HISS run on interstitial O near the interface of amorphous Al2O3 on amorphous InGa3Zn2O8, 0.2 Å into the amorphous Al2O3 from interface 1, bonded to 1 Ga + 1 O at charge +1, bonded to 2 Ga + 1 Zn at charge -2 (remark: one site in one model; shallow levels aren't counted; its depth differs with its charge) finished: stable charge state at the a-InGa3Zn2O8 VBM = 1 e, equilibrium charge state at E_F = E_C in a-InGa3Zn2O8 = -2 e
TASK run on N on O's site with added H near the interface of amorphous HfO2 on amorphous InGa3Zn2O8, 0.6 Å into the amorphous InGa3Zn2O8 from interface 1 (remark: one site in one model; shallow levels aren't counted; the passivant doesn't stay bonded at the defect; includes a wider rearrangement of the stack; a more oxidized form may be more stable) finished: stable charge state at the a-InGa3Zn2O8 VBM = 6 e, equilibrium charge state at E_F = E_C in a-InGa3Zn2O8 = 0.00 e